Calculated properties

Crystal	Space group	Case	Method	Remark	Result
CsYCdBr6	P312	-	DFT-LDA	-	formation energy -1.87 eV/atom
Cu2In	Cmcm	-	DFT-LDA	-	volume 14.3 Å³/atom
Pd3ScAl2	P4/mmm	-	GGA-PBEsol	-	resistivity at 300 K 13.5 μΩ cm
Pt2SrBaO6	Amm2	-	DD-r2SCANH	-	computed smallest direct gap 2.566 eV
SnInCuTe4	I-4	-	HSE	-	lowest optical phonon at the zone centre (negative if imaginary) 49.65 cm⁻¹
GaPd	Pm-3m	-	DFT-LDA	-	density of states within about 0.4 eV of the Fermi level 0.346 states/eV per atom
ordered W0.25Mo0.75S2	P-6m2	-	GFN1-xTB (tight binding)	doubtful: it relaxed to a cell whose proportions differ from the given one's by over 8%	bulk modulus 56 GPa
Ba3Ti2Se6	I4/mmm	on the lattice of Ba3Ti2S6	MACE-MPA-0 (machine-learned potential)	without LO-TO splitting	highest zone-center phonon 288 cm-1
NiAsS4	C2/m	-	rVV10	-	density of states within about 0.2 eV of the Fermi level 0.623 states/eV per atom; shear modulus (Hill average) 16.61 GPa; Young's modulus (Hill average) 44.21 GPa; Poisson's ratio (Hill average) 0.331
vacancy-ordered double perovskite Rb2WCl6	Fm-3m	-	HSE	-	computed band gap 0.00 eV
BiLaO2Se	P21/m	-	GGA-PBEsol	-	computed smallest direct gap 2.396 eV
Zn2Pb2MgS5	R3m	-	PET-OMat-S (machine-learned potential)	-	formation energy -0.65 eV/atom